Simulation summary

Within PET-OMat-S (machine-learned potential), Ag10InSn [C2/m] ((001) in-plane biaxial strain of +3%) is found to have a wavenumber of the lowest-lying optical phonon at the Brillouin zone centre (negative if imaginary) of 34.63 cm⁻¹.

Within MACE-MPA-0 (machine-learned potential), Hf4GaPb [I422] (cell parameters taken from Hf4AlPb) is found to have a wavenumber of the lowest-lying optical phonon at the Brillouin zone centre (negative if imaginary) of 36.06 cm⁻¹.

In3Ga3AlSb7 [R3m] was studied in r2SCAN, where its wavenumber of the lowest-lying optical phonon at the Brillouin zone centre (negative if imaginary) equals 23.44 cm⁻¹, its direction-averaged lattice contribution to the thermal conductivity at 300 K equals 12.50 W/m·K, its basal-plane (⊥ c) lattice thermal conductivity at T = 300 K equals 13.89 W/m·K, its c-axis lattice thermal conductivity at 300 K equals 9.698 W/m·K and its isotopically pure lattice thermal conductivity κ_pure at 300 K, averaged over x, y and z equals 12.63 W/m·K.

Within PET-OMat-S (machine-learned potential), TiAuIn [P63/mmc] is found to have a wavenumber of the lowest-lying optical phonon at the Brillouin zone centre (negative if imaginary) of 49.78 cm⁻¹.

alpha-quartz silica [P3221] (+6.75% shear, axes [1-100] and [0001]) was studied in PBEsol, where its wavenumber of the lowest-lying optical phonon at the Brillouin zone centre (negative if imaginary) equals 108.7 cm⁻¹.

ordered In0.4Al0.6As0.6Sb0.4 [R3m] was studied in r2SCAN, where its wavenumber of the lowest-lying optical phonon at the Brillouin zone centre (negative if imaginary) equals 29.81 cm⁻¹.

ZnZrIrNi [F-43m] (cell parameters taken from MgZrIrNi) was studied in SevenNet-l3i5 (machine-learned potential), where its wavenumber of the lowest-lying optical phonon at the Brillouin zone centre (negative if imaginary) equals 55.71 cm⁻¹.

Within r2SCAN, Mg4Cd2Te3S3 [P1] is found to have a wavenumber of the lowest-lying optical phonon at the Brillouin zone centre (negative if imaginary) of 40.26 cm⁻¹, a mean clamped-ion dielectric constant of 5.066 and a zero-frequency electronic refractive index (directional average) of 2.251.

WRuAg2 [I-4m2] was studied in PET-OMat-S (machine-learned potential), where its wavenumber of the lowest-lying optical phonon at the Brillouin zone centre (negative if imaginary) equals 70.54 cm⁻¹.

Within MACE-MPA-0 (machine-learned potential), Mg2LaNbO6 [R3] is found to have a wavenumber of the lowest-lying optical phonon at the Brillouin zone centre (negative if imaginary) of 113.3 cm⁻¹.

Within PBEsol, Ag4Cu [Immm] is found to have a wavenumber of the lowest-lying optical phonon at the Brillouin zone centre (negative if imaginary) of 62.41 cm⁻¹.

Sc4PSe3 [Pm-3m] ((111) in-plane biaxial strain of +1%) was studied in r2SCAN, where its wavenumber of the lowest-lying optical phonon at the Brillouin zone centre (negative if imaginary) equals 80.97 cm⁻¹.

Within PBEsol, wurtzite-derived Mg2SbN3 is found to have a wavenumber of the lowest-lying optical phonon at the Brillouin zone centre (negative if imaginary) of 132.4 cm⁻¹, a direction-averaged lattice contribution to the thermal conductivity at 300 K of 37.60 W/m·K and an isotopically pure lattice thermal conductivity κ_pure at 300 K, averaged over x, y and z of 38.93 W/m·K.

Within SevenNet-l3i5 (machine-learned potential), NiIn2 [Fm-3m] is found to have a wavenumber of the lowest-lying optical phonon at the Brillouin zone centre (negative if imaginary) of 114.9 cm⁻¹.

cobalt monosilicide [Pnma] (-0.5% uniaxial deformation along [010]) was studied in GFN1-xTB (tight binding) (remark: doubtful: it relaxed to a cell whose proportions differ from the given one's by over 8%), where its wavenumber of the lowest-lying optical phonon at the Brillouin zone centre (negative if imaginary) equals 119.7 cm⁻¹.

Within EAM (force field), Co2PdPt5 [I4/mmm] (+1.2% uniaxial deformation along [001]) is found to have a wavenumber of the lowest-lying optical phonon at the Brillouin zone centre (negative if imaginary) of 65.23 cm⁻¹.